Relaxed structures from a DFT study of the reaction O-H* + BEt3 → O-BEt2* + C2H6 (first ligand exchange) on α-cristobalite SiO2(101) with 4.9 single silanols per nm²

They can include metastable forms, forms that only their symmetry keeps from distorting, and reference structures, such as a clean host or a free molecule. Many lattices were held, and may come from another functional. Learned potentials proposed many of the starting structures, and made any amorphous part.

A slab (1 B, 6 C, 31 H, 64 O and 32 Si atoms), relaxed in r2SCAN+rVV10 with the first 40 atoms held:
134
Lattice="12.8567 0 0 -2.0524 12.6918 0 0 0 25" pbc="T T F"
H 7.08 2.814 6
H 3.353 5.987 6
H -0.375 9.16 6
H 8.755 12.333 6
H 1.73 0.184 6.474
H 10.859 3.357 6.474
H 7.132 6.53 6.474
H 3.405 9.703 6.474
O 5.86 1.102 7.332
O 2.133 4.275 7.332
O 11.262 7.448 7.332
O 7.535 10.621 7.332
Si 6.589 2.542 7.355
Si 2.862 5.715 7.355
Si -0.866 8.888 7.355
Si 8.264 12.061 7.355
Si 2.254 0.295 7.843
O 9.267 0.518 7.774
Si 11.383 3.467 7.843
O 5.539 3.691 7.774
Si 7.656 6.64 7.843
O 1.812 6.864 7.774
Si 3.929 9.813 7.843
O 10.941 10.037 7.774
O 0 2.816 7.898
O 9.129 5.989 7.898
O 5.402 9.162 7.898
O 1.675 12.335 7.898
Si 5.232 0.017 8.345
O 2.383 1.84 8.29
Si 1.505 3.19 8.345
O 11.512 5.013 8.29
Si 10.634 6.363 8.345
O 7.785 8.186 8.29
Si 6.907 9.536 8.345
O 4.058 11.358 8.29
O 7.806 2.577 8.414
O 4.078 5.75 8.414
O 0.351 8.923 8.414
O 9.481 12.096 8.414
Si 9.106 1.719 8.856
O 10.408 2.675 8.866
Si 5.379 4.893 8.854
O 6.681 5.849 8.866
Si 1.651 8.063 8.85
O 2.951 9.023 8.866
Si 10.781 11.239 8.853
O -0.774 12.195 8.866
O 5.23 0.668 9.824
O 1.515 3.838 9.82
O 10.651 7.006 9.824
O 6.928 10.18 9.823
O 1.466 7.45 10.334
O 8.92 1.15 10.358
O 5.192 4.325 10.356
O 10.588 10.667 10.351
O 0.055 2.182 11.245
O 9.186 5.349 11.238
O 5.43 8.536 11.221
Si 4.557 0.45 11.273
Si 0.83 3.606 11.257
Si 9.967 6.77 11.26
Si 6.234 9.943 11.255
O 1.705 11.731 11.254
O 3.558 1.668 11.626
O -0.192 4.814 11.58
O 8.945 7.978 11.583
O 5.224 11.163 11.574
Si 9.379 1.363 11.9
Si 5.658 4.556 11.892
Si 1.923 7.693 11.87
Si 11.049 10.882 11.891
O -0.338 10.27 12.148
O 10.852 0.763 12.166
O 7.123 3.942 12.162
O 3.392 7.095 12.163
O 2.043 9.273 12.171
O 9.488 2.929 12.277
O 5.781 6.126 12.253
O -1.687 12.448 12.266
O 5.728 0.458 12.392
Si 12.402 1.141 12.39
O 1.991 3.652 12.382
Si 8.673 4.317 12.388
O 11.119 6.8 12.397
Si 4.938 7.497 12.374
O 7.383 9.952 12.394
Si 1.213 10.643 12.356
Si -0.413 5.932 12.736
Si 8.714 9.096 12.736
Si 4.992 12.272 12.733
O 8.32 0.57 12.838
Si 3.316 2.806 12.76
O 4.596 3.79 12.844
O 0.858 6.931 12.821
O 9.977 10.103 12.819
O -0.208 1.827 13.848
O 8.916 5.013 13.842
O 5.186 8.198 13.825
O 1.495 11.252 13.843
H 2.429 11.308 14.104
O 4.617 11.53 14.136
H 0.705 1.792 14.176
O 2.919 2.155 14.194
H 9.827 4.978 14.17
O -0.757 5.204 14.152
H 6.096 8.153 14.156
O 8.376 8.367 14.154
H -0.366 4.337 14.316
H 8.754 7.492 14.304
H 4.977 10.647 14.291
H 3.494 1.527 14.646
H 2.458 8.671 14.749
H -0.36 9.056 14.741
H -1.394 10.456 15.003
C -0.652 9.809 15.486
H -0.233 12.626 15.615
C 2.224 8.542 15.809
H 4.386 0.278 15.942
H 1.38 7.849 15.867
B 0.59 10.632 16.005
H 3.089 8.052 16.267
H 10.64 8.538 16.348
H 2.778 10.55 16.405
C 0.36 12.144 16.405
C 1.904 9.887 16.461
C 3.638 0.297 16.75
C -1.327 9.089 16.668
H 3.387 1.342 16.955
H -0.648 8.375 17.144
H -0.321 12.13 17.273
H 11.208 9.798 17.437
H 1.764 9.742 17.548
H 2.105 12.603 17.631

A slab (1 B, 6 C, 31 H, 64 O and 32 Si atoms), relaxed in r2SCAN+rVV10 with the first 40 atoms held:
134
Lattice="12.8567 0 0 -2.0524 12.6918 0 0 0 25" pbc="T T F"
H 7.08 2.814 6
H 3.353 5.987 6
H -0.375 9.16 6
H 8.755 12.333 6
H 1.73 0.184 6.474
H 10.859 3.357 6.474
H 7.132 6.53 6.474
H 3.405 9.703 6.474
O 5.86 1.102 7.332
O 2.133 4.275 7.332
O 11.262 7.448 7.332
O 7.535 10.621 7.332
Si 6.589 2.542 7.355
Si 2.862 5.715 7.355
Si -0.866 8.888 7.355
Si 8.264 12.061 7.355
Si 2.254 0.295 7.843
O 9.267 0.518 7.774
Si 11.383 3.467 7.843
O 5.539 3.691 7.774
Si 7.656 6.64 7.843
O 1.812 6.864 7.774
Si 3.929 9.813 7.843
O 10.941 10.037 7.774
O 0 2.816 7.898
O 9.129 5.989 7.898
O 5.402 9.162 7.898
O 1.675 12.335 7.898
Si 5.232 0.017 8.345
O 2.383 1.84 8.29
Si 1.505 3.19 8.345
O 11.512 5.013 8.29
Si 10.634 6.363 8.345
O 7.785 8.186 8.29
Si 6.907 9.536 8.345
O 4.058 11.358 8.29
O 7.806 2.577 8.414
O 4.078 5.75 8.414
O 0.351 8.923 8.414
O 9.481 12.096 8.414
Si 10.775 11.238 8.845
Si 9.109 1.72 8.853
O 10.409 2.678 8.865
Si 5.379 4.893 8.853
O 6.682 5.848 8.866
Si 1.651 8.066 8.854
O 2.953 9.022 8.866
O -0.772 12.187 8.869
O 1.525 3.835 9.822
O 10.674 7.011 9.82
O 6.935 10.181 9.821
O 5.235 0.615 9.851
O 10.512 10.659 10.328
O 8.941 1.151 10.355
O 5.194 4.319 10.354
O 1.462 7.497 10.357
O 0.14 2.113 11.239
O 9.225 5.316 11.201
O 5.46 8.512 11.205
Si 4.615 0.385 11.327
Si 0.874 3.557 11.266
Si 9.996 6.74 11.252
Si 6.258 9.924 11.257
O 1.747 11.675 11.337
O -0.177 4.735 11.617
O 8.96 7.928 11.586
O 5.25 11.135 11.6
O 3.619 1.61 11.681
Si 11.034 10.819 11.846
Si 9.428 1.359 11.888
Si 5.687 4.539 11.883
Si 1.932 7.68 11.898
O -0.357 10.157 11.968
O 10.902 0.748 12.135
O 7.158 3.924 12.123
O 3.411 7.083 12.133
O 5.804 6.108 12.25
O 9.543 2.925 12.273
O 2.021 9.236 12.328
O -1.656 12.369 12.273
O 5.788 0.386 12.44
Si 12.457 1.083 12.38
O 2.044 3.612 12.378
Si 8.705 4.3 12.36
O 11.151 6.755 12.386
Si 4.958 7.478 12.355
O 7.416 9.913 12.385
Si 1.144 10.592 12.378
Si -0.394 5.879 12.746
Si 8.729 9.043 12.74
O 8.375 0.586 12.83
Si 3.369 2.776 12.78
O 4.643 3.769 12.849
O 0.888 6.861 12.826
O 10.001 10.041 12.821
Si 5.085 12.239 12.783
O -0.15 1.761 13.842
O 8.927 5.022 13.808
O 5.173 8.181 13.809
O 1.227 11.258 13.853
H 6.084 8.21 14.137
H 0.768 1.758 14.154
O 2.976 2.159 14.233
H 9.829 4.97 14.159
O -0.751 5.187 14.178
O 8.397 8.308 14.154
O 4.985 11.522 14.228
H 8.689 7.392 14.251
H 4.767 10.583 14.253
H -0.348 4.332 14.37
H -0.044 8.965 14.649
H 3.592 1.565 14.679
H -1.286 10.165 14.733
H 4.738 0.223 15.103
H 2.855 9.407 15.094
B 0.669 11.001 15.091
H 3.074 6.901 15.157
C -0.37 9.831 15.245
H 1.441 7.369 15.628
C 2.493 7.431 15.916
C 2.957 8.875 16.046
C 2.413 12.671 16.137
H 2.296 0.1 16.157
C 1.031 12.02 16.232
H 4.009 8.933 16.336
H 3.194 11.979 16.461
H 11.362 8.604 16.655
C -0.739 9.394 16.663
H 4.552 0.878 16.754
H 2.379 9.418 16.8
H 2.609 6.89 16.859
H 0.13 9.011 17.206
H -1.145 10.227 17.242
H 0.882 11.584 17.224

A slab (1 B, 6 C, 31 H, 64 O and 32 Si atoms), relaxed in r2SCAN+rVV10 with the first 40 atoms held:
134
Lattice="12.8567 0 0 -2.0524 12.6918 0 0 0 25" pbc="T T F"
H 7.08 2.814 6
H 3.353 5.987 6
H -0.375 9.16 6
H 8.755 12.333 6
H 1.73 0.184 6.474
H 10.859 3.357 6.474
H 7.132 6.53 6.474
H 3.405 9.703 6.474
O 5.86 1.102 7.332
O 2.133 4.275 7.332
O 11.262 7.448 7.332
O 7.535 10.621 7.332
Si 6.589 2.542 7.355
Si 2.862 5.715 7.355
Si -0.866 8.888 7.355
Si 8.264 12.061 7.355
Si 2.254 0.295 7.843
O 9.267 0.518 7.774
Si 11.383 3.467 7.843
O 5.539 3.691 7.774
Si 7.656 6.64 7.843
O 1.812 6.864 7.774
Si 3.929 9.813 7.843
O 10.941 10.037 7.774
O 0 2.816 7.898
O 9.129 5.989 7.898
O 5.402 9.162 7.898
O 1.675 12.335 7.898
Si 5.232 0.017 8.345
O 2.383 1.84 8.29
Si 1.505 3.19 8.345
O 11.512 5.013 8.29
Si 10.634 6.363 8.345
O 7.785 8.186 8.29
Si 6.907 9.536 8.345
O 4.058 11.358 8.29
O 7.806 2.577 8.414
O 4.078 5.75 8.414
O 0.351 8.923 8.414
O 9.481 12.096 8.414
Si 9.108 1.72 8.852
O 10.409 2.677 8.865
Si 5.38 4.894 8.854
O 6.682 5.849 8.864
Si 1.651 8.066 8.855
O 2.954 9.021 8.866
Si 10.774 11.237 8.851
O -0.774 12.187 8.867
O 5.23 0.626 9.843
O 1.533 3.82 9.829
O 10.664 7.011 9.82
O 6.948 10.183 9.818
O 10.519 10.657 10.335
O 8.931 1.15 10.353
O 5.197 4.339 10.361
O 1.461 7.501 10.358
O 0.11 2.124 11.246
O 9.226 5.319 11.215
O 5.473 8.505 11.197
Si 6.268 9.916 11.246
Si 4.578 0.394 11.303
Si 0.873 3.555 11.274
Si 9.996 6.745 11.258
O 1.707 11.689 11.301
O -0.162 4.752 11.605
O 8.96 7.935 11.6
O 5.243 11.121 11.571
O 3.601 1.629 11.657
Si 9.417 1.356 11.887
Si 5.681 4.552 11.894
Si 1.929 7.691 11.899
Si 11.037 10.824 11.859
O -0.354 10.166 11.988
O 10.884 0.739 12.134
O 7.152 3.938 12.134
O 3.413 7.099 12.131
O 9.524 2.917 12.281
O 5.797 6.118 12.286
O 2.029 9.25 12.32
O -1.664 12.381 12.264
O 5.762 0.388 12.41
Si 12.44 1.084 12.383
O 2.027 3.592 12.407
Si 8.702 4.303 12.373
O 11.159 6.763 12.383
Si 4.956 7.493 12.361
O 7.413 9.928 12.386
Si 1.15 10.608 12.378
Si -0.388 5.885 12.744
Si 5.052 12.244 12.718
O 8.353 0.565 12.816
Si 3.367 2.769 12.79
O 4.633 3.775 12.845
O 0.892 6.872 12.833
Si 8.728 9.055 12.751
O 10.003 10.045 12.834
O -0.184 1.762 13.845
O 8.93 5.017 13.822
O 5.173 8.244 13.799
O 1.223 11.295 13.842
H 4.999 10.488 14.142
O 4.862 11.449 14.142
H 0.708 1.677 14.213
O 3.038 2.122 14.241
H 9.832 4.96 14.174
O -0.754 5.175 14.164
H 6.067 8.181 14.171
O 8.364 8.325 14.161
H 8.705 7.432 14.298
H -0.354 4.318 14.352
H 1.681 10.84 14.558
H 3.698 1.547 14.651
H 7.442 11.413 14.867
H 6.002 1.342 15.088
H 4.783 0.09 15.361
H 3.074 9.772 15.356
H 8.467 0.931 15.543
C 5.681 0.559 15.793
C 7.429 11.755 15.908
B 4.789 12.161 15.986
H 8.402 12.219 16.101
C 8.322 0.031 16.157
C 3.085 10.134 16.394
H 2.249 10.831 16.537
H 7.364 10.866 16.542
H 5.227 10.055 16.603
C 4.424 10.795 16.727
H 4.547 1.98 17.035
H 2.878 9.26 17.018
C 5.323 1.214 17.135
H 8.384 0.391 17.197
H 6.197 1.695 17.581
H 4.441 11.03 17.803
H 4.959 0.471 17.852

A slab (1 B, 6 C, 31 H, 64 O and 32 Si atoms), relaxed in r2SCAN+rVV10 with the first 40 atoms held:
134
Lattice="12.8567 0 0 -2.0524 12.6918 0 0 0 25" pbc="T T F"
H 7.08 2.814 6
H 3.353 5.987 6
H -0.375 9.16 6
H 8.755 12.333 6
H 1.73 0.184 6.474
H 10.859 3.357 6.474
H 7.132 6.53 6.474
H 3.405 9.703 6.474
O 5.86 1.102 7.332
O 2.133 4.275 7.332
O 11.262 7.448 7.332
O 7.535 10.621 7.332
Si 6.589 2.542 7.355
Si 2.862 5.715 7.355
Si -0.866 8.888 7.355
Si 8.264 12.061 7.355
Si 2.254 0.295 7.843
O 9.267 0.518 7.774
Si 11.383 3.467 7.843
O 5.539 3.691 7.774
Si 7.656 6.64 7.843
O 1.812 6.864 7.774
Si 3.929 9.813 7.843
O 10.941 10.037 7.774
O 0 2.816 7.898
O 9.129 5.989 7.898
O 5.402 9.162 7.898
O 1.675 12.335 7.898
Si 5.232 0.017 8.345
O 2.383 1.84 8.29
Si 1.505 3.19 8.345
O 11.512 5.013 8.29
Si 10.634 6.363 8.345
O 7.785 8.186 8.29
Si 6.907 9.536 8.345
O 4.058 11.358 8.29
O 7.806 2.577 8.414
O 4.078 5.75 8.414
O 0.351 8.923 8.414
O 9.481 12.096 8.414
Si 9.107 1.72 8.852
O 10.408 2.677 8.865
Si 5.379 4.893 8.857
O 6.682 5.847 8.865
Si 1.651 8.067 8.857
O 2.956 9.02 8.866
Si 10.777 11.238 8.852
O -0.773 12.189 8.866
O 5.248 0.637 9.834
O 1.527 3.826 9.826
O 10.65 7.001 9.826
O 6.945 10.176 9.821
O 8.921 1.146 10.349
O 10.543 10.665 10.343
O 5.186 4.336 10.363
O 1.454 7.522 10.367
O 0.079 2.147 11.236
O 9.195 5.328 11.239
O 5.475 8.493 11.209
Si 6.254 9.915 11.246
Si 4.576 0.389 11.277
Si 0.854 3.57 11.266
Si 9.975 6.749 11.265
O 1.715 11.675 11.253
O 3.574 1.611 11.608
O -0.169 4.776 11.596
O 8.953 7.954 11.6
O 5.219 11.116 11.554
Si 9.39 1.349 11.887
Si 5.649 4.534 11.906
Si 1.914 7.711 11.911
Si 11.033 10.853 11.874
O 10.863 0.745 12.14
O 3.394 7.115 12.143
O -0.355 10.215 12.055
O 7.123 3.93 12.151
O 9.492 2.912 12.28
O 5.756 6.098 12.307
O 2.018 9.269 12.345
O -1.68 12.414 12.269
O 5.738 0.386 12.405
Si 12.413 1.112 12.38
O 2.013 3.594 12.396
Si 8.672 4.298 12.387
O 11.137 6.769 12.391
Si 4.941 7.489 12.374
O 7.397 9.942 12.39
Si 1.165 10.642 12.382
Si -0.402 5.898 12.746
Si 8.717 9.075 12.75
Si 5.024 12.228 12.717
O 8.333 0.542 12.807
Si 3.334 2.73 12.757
O 4.599 3.736 12.842
O 0.87 6.894 12.838
O 9.989 10.072 12.834
O -0.211 1.804 13.838
O 8.903 4.993 13.844
O 5.165 8.24 13.81
O 1.283 11.393 13.82
H 4.962 10.471 14.128
O 4.798 11.427 14.125
H 0.69 1.747 14.187
O 2.984 2.006 14.172
H 9.808 4.946 14.187
O -0.759 5.172 14.159
H 6.061 8.183 14.176
O 8.357 8.352 14.163
H 3.372 1.137 14.334
H -0.379 4.302 14.325
H 8.723 7.473 14.322
H 1.911 11.083 14.484
H 7.366 11.642 14.935
H 5.953 1.256 15.083
H 7.698 1.326 15.288
C 6.77 1.011 15.779
H 3.227 10.51 16.018
C 7.359 11.856 16.009
H 9.596 0.237 16.12
B 4.712 12.16 16.143
H 2.471 12.105 16.205
H 8.209 11.329 16.452
C 3.318 11.481 16.532
H 5.918 10.353 16.614
C 6.032 11.448 16.652
H 6.593 2.923 16.836
C 6.577 1.851 17.054
H 5.621 1.63 17.538
H 6.081 11.667 17.733
H 7.367 1.651 17.784
C 3.175 11.214 18.039
H 2.198 10.789 18.287
H 3.939 10.513 18.385
H 3.29 12.133 18.62

A slab (1 B, 6 C, 31 H, 64 O and 32 Si atoms), relaxed in r2SCAN+rVV10 with the first 40 atoms held:
134
Lattice="12.8567 0 0 -2.0524 12.6918 0 0 0 25" pbc="T T F"
H 7.08 2.814 6
H 3.353 5.987 6
H -0.375 9.16 6
H 8.755 12.333 6
H 1.73 0.184 6.474
H 10.859 3.357 6.474
H 7.132 6.53 6.474
H 3.405 9.703 6.474
O 5.86 1.102 7.332
O 2.133 4.275 7.332
O 11.262 7.448 7.332
O 7.535 10.621 7.332
Si 6.589 2.542 7.355
Si 2.862 5.715 7.355
Si -0.866 8.888 7.355
Si 8.264 12.061 7.355
Si 2.254 0.295 7.843
O 9.267 0.518 7.774
Si 11.383 3.467 7.843
O 5.539 3.691 7.774
Si 7.656 6.64 7.843
O 1.812 6.864 7.774
Si 3.929 9.813 7.843
O 10.941 10.037 7.774
O 0 2.816 7.898
O 9.129 5.989 7.898
O 5.402 9.162 7.898
O 1.675 12.335 7.898
Si 5.232 0.017 8.345
O 2.383 1.84 8.29
Si 1.505 3.19 8.345
O 11.512 5.013 8.29
Si 10.634 6.363 8.345
O 7.785 8.186 8.29
Si 6.907 9.536 8.345
O 4.058 11.358 8.29
O 7.806 2.577 8.414
O 4.078 5.75 8.414
O 0.351 8.923 8.414
O 9.481 12.096 8.414
Si 10.774 11.237 8.849
Si 9.109 1.721 8.85
O 10.409 2.678 8.864
Si 5.379 4.893 8.855
O 6.682 5.848 8.864
Si 1.651 8.066 8.855
O 2.954 9.021 8.866
O -0.773 12.186 8.867
O 5.236 0.624 9.845
O 1.534 3.831 9.823
O 10.665 7.008 9.821
O 6.94 10.181 9.82
O 8.935 1.149 10.35
O 10.514 10.658 10.333
O 5.196 4.332 10.36
O 1.461 7.499 10.358
O 0.13 2.119 11.232
O 9.224 5.317 11.216
O 5.482 8.5 11.212
Si 4.597 0.392 11.311
Si 0.876 3.557 11.266
Si 9.998 6.74 11.26
Si 6.27 9.916 11.256
O 1.728 11.684 11.308
O -0.168 4.744 11.602
O 8.964 7.932 11.602
O 5.245 11.115 11.597
O 3.608 1.619 11.662
Si 9.428 1.355 11.88
Si 5.683 4.54 11.893
Si 1.931 7.682 11.898
Si 11.044 10.821 11.852
O -0.347 10.162 11.964
O 10.899 0.743 12.122
O 7.155 3.924 12.129
O 3.415 7.09 12.126
O 9.535 2.917 12.276
O 5.8 6.106 12.282
O 2.029 9.24 12.326
O -1.654 12.377 12.261
O 5.779 0.393 12.419
Si 12.454 1.084 12.372
O 2.037 3.604 12.389
Si 8.703 4.296 12.371
O 11.16 6.755 12.386
Si 4.958 7.48 12.365
O 7.425 9.929 12.388
Si 1.153 10.6 12.37
Si -0.387 5.875 12.744
Si 5.067 12.243 12.747
O 8.372 0.566 12.813
Si 3.365 2.767 12.783
O 4.638 3.762 12.849
O 0.894 6.861 12.831
Si 8.737 9.054 12.75
O 10.017 10.041 12.833
O -0.167 1.77 13.832
O 8.924 5.007 13.823
O 5.168 8.208 13.815
O 1.211 11.283 13.839
H 0.733 1.705 14.186
O 3 2.127 14.23
H 9.821 4.941 14.183
O -0.745 5.162 14.164
H 6.068 8.16 14.172
O 8.378 8.331 14.164
H 4.99 10.548 14.215
O 4.903 11.511 14.193
H -0.363 4.292 14.333
H 8.718 7.438 14.302
H 3.637 1.529 14.644
H 1.61 10.793 14.566
H 8.172 1.778 15.052
H 5.735 1.419 15.238
H 4.608 0.054 15.342
H 3.105 9.861 15.38
C 5.374 0.615 15.894
C 8.298 1.684 16.134
H 6.695 12.258 16.205
B 4.511 12.355 16.332
H 9.324 1.987 16.367
C 2.981 10.152 16.431
H 2.067 10.751 16.53
C 7.999 0.262 16.61
H 7.629 2.415 16.599
H 3.975 1.963 16.935
H 5.094 10.285 16.883
C 4.201 10.924 16.936
H 2.813 9.226 16.987
C 4.757 1.233 17.165
H 8.153 0.206 17.7
H 4.312 0.463 17.802
H 5.515 1.75 17.761
H 4.072 11.108 18.016

A slab (1 B, 6 C, 31 H, 64 O and 32 Si atoms), relaxed in r2SCAN+rVV10 with the first 40 atoms held:
134
Lattice="12.8567 0 0 -2.0524 12.6918 0 0 0 25" pbc="T T F"
H 7.08 2.814 6
H 3.353 5.987 6
H -0.375 9.16 6
H 8.755 12.333 6
H 1.73 0.184 6.474
H 10.859 3.357 6.474
H 7.132 6.53 6.474
H 3.405 9.703 6.474
O 5.86 1.102 7.332
O 2.133 4.275 7.332
O 11.262 7.448 7.332
O 7.535 10.621 7.332
Si 6.589 2.542 7.355
Si 2.862 5.715 7.355
Si -0.866 8.888 7.355
Si 8.264 12.061 7.355
Si 2.254 0.294 7.843
O 9.266 0.518 7.774
Si 11.383 3.467 7.843
O 5.539 3.691 7.774
Si 7.656 6.64 7.843
O 1.812 6.864 7.774
Si 3.929 9.813 7.843
O 10.942 10.037 7.774
O 0 2.816 7.898
O 9.129 5.989 7.898
O 5.402 9.162 7.898
O 1.675 12.335 7.898
Si 5.232 0.017 8.345
O 2.383 1.84 8.29
Si 1.505 3.19 8.345
O 11.512 5.013 8.29
Si 10.634 6.363 8.345
O 7.785 8.186 8.29
Si 6.907 9.536 8.345
O 4.058 11.358 8.29
O 7.806 2.577 8.414
O 4.078 5.75 8.414
O 0.351 8.923 8.414
O 9.48 12.096 8.414
Si 9.109 1.72 8.853
O 10.409 2.677 8.866
Si 5.38 4.894 8.855
O 6.682 5.849 8.865
Si 1.651 8.066 8.855
O 2.955 9.021 8.867
Si 10.774 11.237 8.85
O -0.773 12.187 8.868
O 5.232 0.626 9.843
O 1.534 3.821 9.829
O 10.664 7.01 9.821
O 6.948 10.184 9.818
O 10.514 10.658 10.334
O 8.932 1.147 10.353
O 5.197 4.341 10.363
O 1.462 7.501 10.359
O 0.116 2.124 11.247
O 9.23 5.317 11.219
O 5.482 8.501 11.198
Si 6.271 9.915 11.248
Si 4.584 0.396 11.304
Si 0.875 3.556 11.274
Si 9.998 6.743 11.261
O 1.712 11.691 11.305
O -0.16 4.752 11.607
O 8.963 7.933 11.604
O 5.242 11.115 11.577
O 3.605 1.63 11.658
Si 9.421 1.351 11.886
Si 5.683 4.551 11.896
Si 1.932 7.691 11.898
Si 11.039 10.822 11.855
O -0.353 10.16 11.974
O 10.89 0.737 12.133
O 7.154 3.935 12.134
O 3.415 7.101 12.13
O 9.525 2.912 12.281
O 5.798 6.116 12.292
O 2.029 9.25 12.322
O -1.658 12.378 12.261
O 5.771 0.392 12.408
Si 12.446 1.081 12.382
O 2.031 3.596 12.404
Si 8.704 4.298 12.374
O 11.161 6.762 12.386
Si 4.959 7.492 12.363
O 7.419 9.931 12.386
Si 1.147 10.606 12.374
Si -0.384 5.885 12.745
Si 5.056 12.242 12.722
O 8.362 0.557 12.818
Si 3.368 2.769 12.79
O 4.636 3.773 12.848
O 0.896 6.871 12.834
Si 8.732 9.056 12.752
O 10.009 10.045 12.835
O -0.177 1.755 13.847
O 8.932 5.006 13.826
O 5.173 8.245 13.8
O 1.21 11.294 13.838
O 4.859 11.457 14.15
H 0.717 1.678 14.209
O 3.032 2.121 14.239
H 9.833 4.949 14.177
O -0.748 5.177 14.167
H 6.068 8.186 14.17
O 8.364 8.334 14.164
H 4.98 10.495 14.155
H 8.715 7.447 14.313
H -0.34 4.325 14.36
H 3.687 1.536 14.645
H 1.609 10.813 14.571
H 7.394 11.398 15.038
H 5.916 1.361 15.087
H 4.729 0.062 15.273
H 3.019 9.783 15.377
H 8.375 0.961 15.526
C 5.584 0.555 15.76
C 7.356 11.83 16.045
B 4.712 12.191 15.998
C 8.226 0.098 16.189
H 8.315 12.331 16.212
C 3.028 10.151 16.413
H 5.173 10.092 16.612
H 2.188 10.841 16.553
C 4.363 10.823 16.739
H 7.297 10.999 16.753
H 4.338 1.913 16.969
H 2.83 9.279 17.043
C 5.133 1.17 17.094
H 8.24 0.524 17.206
H 5.965 1.67 17.597
H 4.757 0.401 17.776
H 4.385 11.06 17.815

A slab (1 B, 4 C, 25 H, 64 O and 32 Si atoms), relaxed in r2SCAN+rVV10 with the first 40 atoms held:
126
Lattice="12.8567 0 0 -2.0524 12.6918 0 0 0 25" pbc="T T F"
H 7.08 2.814 6
H 3.353 5.987 6
H -0.375 9.16 6
H 8.755 12.333 6
H 1.73 0.184 6.474
H 10.859 3.357 6.474
H 7.132 6.53 6.474
H 3.405 9.703 6.474
O 5.86 1.102 7.332
O 2.133 4.275 7.332
O 11.262 7.448 7.332
O 7.535 10.621 7.332
Si 6.589 2.542 7.355
Si 2.862 5.715 7.355
Si -0.866 8.888 7.355
Si 8.264 12.061 7.355
Si 2.254 0.295 7.843
O 9.267 0.518 7.774
Si 11.383 3.467 7.843
O 5.539 3.691 7.774
Si 7.656 6.64 7.843
O 1.812 6.864 7.774
Si 3.929 9.813 7.843
O 10.941 10.037 7.774
O 0 2.816 7.898
O 9.129 5.989 7.898
O 5.402 9.162 7.898
O 1.675 12.335 7.898
Si 5.232 0.017 8.345
O 2.383 1.84 8.29
Si 1.505 3.19 8.345
O 11.512 5.013 8.29
Si 10.634 6.363 8.345
O 7.785 8.186 8.29
Si 6.907 9.536 8.345
O 4.058 11.358 8.29
O 7.806 2.577 8.414
O 4.078 5.75 8.414
O 0.351 8.923 8.414
O 9.481 12.096 8.414
Si 10.775 11.238 8.849
Si 9.108 1.72 8.854
O 10.409 2.677 8.865
Si 5.379 4.894 8.854
O 6.682 5.848 8.865
Si 1.651 8.065 8.852
O 2.953 9.021 8.867
O -0.773 12.187 8.868
O 5.248 0.631 9.841
O 1.527 3.832 9.823
O 10.669 7.008 9.821
O 6.933 10.18 9.822
O 1.456 7.479 10.346
O 10.522 10.665 10.337
O 8.931 1.152 10.357
O 5.193 4.332 10.359
O 0.113 2.128 11.234
O 9.22 5.323 11.215
O 5.469 8.51 11.218
Si 4.604 0.395 11.303
Si 0.864 3.564 11.263
Si 9.994 6.746 11.257
Si 6.26 9.926 11.26
O 1.735 11.685 11.282
O 3.604 1.621 11.642
O -0.176 4.753 11.606
O 8.963 7.94 11.591
O 5.244 11.13 11.603
Si 9.405 1.357 11.894
Si 5.674 4.546 11.893
Si 1.926 7.681 11.883
Si 11.034 10.837 11.861
O -0.353 10.189 11.999
O 10.881 0.751 12.142
O 7.146 3.935 12.136
O 3.406 7.089 12.129
O 9.52 2.923 12.281
O 5.789 6.111 12.28
O 2.024 9.246 12.272
Si 1.164 10.61 12.35
O -1.672 12.392 12.274
O 5.764 0.394 12.43
Si 12.435 1.1 12.379
O 2.03 3.609 12.383
Si 8.695 4.305 12.371
O 11.152 6.766 12.388
Si 4.948 7.486 12.368
O 7.421 9.929 12.388
Si -0.393 5.887 12.745
Si 8.732 9.055 12.746
O 8.35 0.576 12.832
Si 3.356 2.765 12.763
O 4.626 3.763 12.845
O 0.888 6.872 12.827
O 10.009 10.047 12.835
Si 5.05 12.237 12.778
O -0.175 1.792 13.835
O 8.923 5.024 13.82
O 5.151 8.205 13.821
O 1.291 11.303 13.807
H 0.741 1.77 14.153
O 2.976 2.106 14.202
H 9.826 4.973 14.166
O -0.747 5.176 14.168
H 6.052 8.178 14.174
O 8.386 8.318 14.156
H 4.917 10.547 14.23
O 4.862 11.511 14.214
H -0.379 4.298 14.326
H 8.702 7.412 14.268
H -0.434 9.017 14.377
H 3.511 1.381 14.546
H 2.043 8.802 14.876
B 1.508 10.925 15.116
C -0.054 8.91 15.397
C 1.4 9.411 15.525
H 4.637 0.032 15.652
H -0.13 7.852 15.664
H 2.929 0.07 16.069
H -0.727 9.468 16.055
C 1.775 12.123 16.1
H 1.749 9.246 16.548
C 2.119 11.794 17.549
H 3.04 11.208 17.61
H 1.326 11.206 18.019
H 4.314 0.004 18.15
